* Ge3Si3N8 (space group #174): PBEsol calculated widest band gap in the vicinity of the Fermi level 3.078 eV, calculated energy gap between occupied and unoccupied states 3.078 eV
* hafnium(IV) silicate (space group #119), Si_Hf^0, under +1% of biaxial strain in the (001) plane (on the ordered crystal's own axes), 24-atom cell: LDA calculated widest band gap in the vicinity of the Fermi level 4.447 eV, calculated energy gap between occupied and unoccupied states 4.447 eV [measured: undoped HfSiO4 (amorphous): band gap 6.0 eV]